LaFe₂Si(112̄0) surface (R3m), 5.9-Å-thick slab by HSE12s → magnetic moment 1.3 μB per atom
LiTl₂GaF₆ (P3̄m1), neutral Liᵢ center, 30-atom supercell, referenced to the pure elements by HSE06 hybrid DFT (remark: doubtful: it includes the strain energy of another functional's geometry) → formation energy 0.7 eV
TiMo₃S₂Te₆ (P3m1), Se_Te center (site 1 of 6), 1 out of 24 by r2SCAN meta-GGA → density of states within about 0.4 eV of the Fermi level 0.242 states/eV per atom
Hf₂MoPd(110) surface (P4/mmm), 4.7-Å-thick slab by PET-OMat-S (machine-learned potential) → surface energy 1.8 J/m²
La₃Pt₂Ge₄ (C2/m), Lu_La center (site 2 of 2), 16.7% Lu doping by r2SCAN+SOC → density of states within about 0.4 eV of the Fermi level 0.454 states/eV per atom
Ta₂NbGa₂(100) surface (P4/mbm), 6.8-Å-thick slab by DFT-LDA → density of states within about 0.2 eV of the Fermi level 0.841 states/eV per atom
NaLuPo₂(112̄0) surface (R3̄m), 4.4-Å-thick slab by DFT (PBEsol) → surface energy 0.4 J/m²
VFeSb (P63/mmc) by HSE06 hybrid DFT → density of states within about 0.2 eV of the Fermi level 0.343 states/eV per atom, spin polarisation near the Fermi level -22.44 %, largest spin moment on one atom 2.487 μB
InSn₂Se₄ (I4̄2d) by DFT (PBEsol) → formation energy -0.4 eV per atom
Sn2SSe3 (Pmn21), sheet, 2 layers by HSE06+D3 → computed band gap 1.5 eV
KMgCl₃ (potassium magnesium trichloride) (P4/mbm), neutral v_Cl center (2-fold site), supercell of 40 atoms by DFT-LDA (remark: doubtful: a missing or small moment may come from starting with too little spin, or none) → computed widest gap near the Fermi level 3.617 eV, computed gap between filled and empty levels 0.000 eV
ScRuPtSn (I4̄m2), Sb_Sn center, 1 out of 8 by TM → density of states within about 0.4 eV of the Fermi level 0.310 states/eV per atom